rev-vdW-DF2 predicts that ClF3 on the bare Ta-terminated θ-TaN(0001) surface (coverage 1.12 per nm², reacted: split into Cl (on Ta) and 3 × F (on Ta), 3 Cl-F bonds opened) (remark: the same calculation in r2SCAN+rVV10 missed its lab check; the surface is metastable, as it has a lower form) has an energy change on reactive adsorption of the gas-phase molecule (negative if exothermic) of -15.67 eV.

ωB97M-V//ωB97X-D3(BJ) gives gaseous MoOF3⁻ (anion of: trifluorooxomolybdenum) a multiplicity of the electronic ground state of 3.

GGA-PBEsol gives the Σ29 (423)[11-2] symmetric tilt grain boundary in diamond-cubic Ge (remark: not checked against measurements; a lower structure may exist; the work of separation may be too high; may not be converged; may depend on the cell's size) a separation energy of 1.62 J/m².

PBEsol on r2SCAN geometries gives Si_Al at the ISF on the (111) plane in AlAs in F-43m (net charge +1 e) (remark: not checked against measurements) a dopant segregation energy at the site closest to the fault plane, taken from the side of the polar fault with the lower dopant energy, negative values meaning segregation is favored of 0.037 eV and a minimum segregation energy over sites near the planar fault, for the side of the polar fault on which the defect has the lower energy, negative if bound to the fault of 0.006 eV.